| Compound | Symmetry | Theory | Energy above hull (E_hull) [meV per atom] |
|---|---|---|---|
| BaMgSb2 | P4/nmm | r²SCAN+rVV10 | 11 |
| TaVAl2 | I4/mmm | r²SCAN | 74 |